* KPt4BAs2 (P4/mmm), no spin: r2SCAN formation energy per atom -0.37 eV/atom
* Ba5V5O14 (barium vanadium oxide) (P-3m1, No. 164): r2SCAN+U formation energy per atom -2.90 eV/atom
* Zn2MnS3 (I-4m2): r2SCAN formation energy per atom -1.02 eV/atom
* CsCuTe4 (cesium copper telluride) (Cmcm, No. 63): PBE formation energy per atom -0.29 eV/atom
* Hg2Pd3VS6 (mercury palladium vanadium sulfide) (P-3m1, No. 164): r2SCAN formation energy per atom -0.52 eV/atom
* Li2MnSn (F-43m): r2SCAN formation energy per atom -0.32 eV/atom
* Au3TaS4 (gold tantalum sulfide) (P-43m, No. 215): r2SCAN formation energy per atom -0.39 eV/atom
* Be4KSbO7 (P63mc, No. 186): r2SCAN formation energy per atom -2.54 eV/atom
* BaCu2P4 (barium copper phosphide) (Fddd, No. 70): r2SCAN+rVV10 formation energy per atom -0.59 eV/atom
* Zr-Ta-Nb-Co compound ZrTaNb2Co2 (Fmm2, No. 42): r2SCAN formation energy per atom -0.09 eV/atom
* KCr(SeO4)2 (C2/m): r2SCAN formation energy per atom -1.31 eV/atom
* Cs3AlICl5 (F-43m): PBE formation energy per atom -1.78 eV/atom
* SiHBr3 (P63, No. 173): r2SCAN+D4 formation energy per atom -0.69 eV/atom
* CsHgBi (Cmcm): PBE formation energy per atom -0.28 eV/atom
* W3TeSe5 (Cm, No. 8): optB86b-vdW formation energy per atom -0.46 eV/atom
* Re3NCl6 (P-1): r2SCAN+rVV10 formation energy per atom -0.62 eV/atom